crystal, symmetry, system, functional, remark, result
CsCu3Co4Mn2O12, C2/m, -, r2SCAN+U, -, modulus of rigidity 40 GPa; modulus of elasticity 104 GPa
Sr10Ca2Al14O32Te, I-4, -, r2SCAN, -, modulus of rigidity 53 GPa; modulus of elasticity 133 GPa
AgS2, "Pa-3, No. 205", -, r2SCAN+rVV10, -, ρ 4.89 g/cm3; E_compound − E_competing phases -39 meV/atom; atomization energy per atom 3.20 eV per atom; D(E_F) 0.44 per eV per atom
CdLiCsSe2, "I-4m2, No. 119", -, r2SCAN+rVV10, -, ρ 4.86 g/cm3; E_compound − E_competing phases -44 meV/atom; atomization energy per atom 3.07 eV per atom
Hf5Si4(100) surface, "P41212, No. 92", -, r2SCAN, -, vacuum work function 4.13 eV
BiSrO3, "R-3, No. 148", -, r2SCAN, -, ρ 7.30 g/cm3; atomization energy per atom 4.49 eV per atom
Ru2LaSbN(111) surface, "Cmcm, No. 63", -, r2SCAN, -, surface formation energy 1.35 J m-2
Hf8Cd2Al2N5, P-3m1, -, r2SCAN, -, magnetic moment 0.00 μB per atom
Fe2O3, C2/m, -, "a learned potential, on slabs that it relaxed and DFT didn't", -, "area-weighted surface energy of the Wulff shape (MLIP-relaxed slabs, no DFT relaxation) 1.20 J m-2; area fraction of the dominant facet family in the Wulff shape (MLIP-relaxed slabs, no DFT relaxation) 39 %; flatness of the equilibrium crystal shape from slabs relaxed with a machine-learning potential rather than DFT 1.05; elongation of the equilibrium crystal shape from slabs relaxed with a machine-learned potential rather than DFT 1.14; sphericity of the equilibrium crystal shape from slabs relaxed with a machine-learning potential rather than DFT 0.91"
BeMgSi2As4, "I-4, No. 82", -, HSE06, -, calculated minimum direct energy gap 1.79 eV
ScFeCo, Imma, -, r2SCAN, -, ρ 6.21 g/cm3; E_compound − E_competing phases -4 meV/atom; atomization energy per atom 4.75 eV per atom; D(E_F) 0.50 per eV per atom
MgIn2TiB4O12, "R-3, No. 148", -, HSE06, -, enthalpy of formation -2.43 eV per atom
CoCs2O4, "Pnma, No. 62", -, r2SCAN, -, enthalpy of formation -1.22 eV per atom
Al3Ga6InMg5Te20, "C2, No. 5", -, r2SCAN, -, cell volume per atom 32.9 Å^3/atom
Th3Ga3CsTe3, "P-31m, No. 162", -, r2SCAN+rVV10, -, cell volume per atom 33.3 Å^3/atom
Be3Rh4Nb, "P4/mmm, No. 123", -, r2SCAN, -, modulus of rigidity 98 GPa; modulus of elasticity 256 GPa
AlSi29C29N, "P31m, No. 157", -, "the study of doping limits (r2SCAN, against HSE06's band edges)", -, E_F − E_V at the p-type doping limit 0.90 eV; n-type Fermi-level pinning position below the conduction band edge 1.02 eV; lower of the n-type and p-type doping limits 0.90 eV
Hg3Os4Zr6, "I4/mmm, No. 139", compare: mixture, PBEsol, -, volume calculated with the PBEsol functional 18.68 Å^3/atom; energy of formation ΔE_f (GGA-PBEsol) -0.405 eV per atom
Ag4Nd3LaCl16(201) surface, "P-4, No. 81", -, r2SCAN+rVV10, perhaps lowered by a distortion, surface formation energy 0.38 J m-2
Nb3Sn2CsO10, "Pmc21, No. 26", -, r2SCAN, -, magnetic moment 0.00 μB per atom
MoO3, I23, -, r2SCAN+U, -, bulk modulus K 42 GPa
TaAg3O4, "C2/c, No. 15", -, r2SCAN, -, cell volume per atom 14.9 Å^3/atom
Ga2Ba3O6, "I4/mmm, No. 139", -, r2SCAN, -, enthalpy of formation -2.54 eV per atom
Ba8Pd8O23, P-1, -, r2SCAN, -, enthalpy of formation -1.65 eV per atom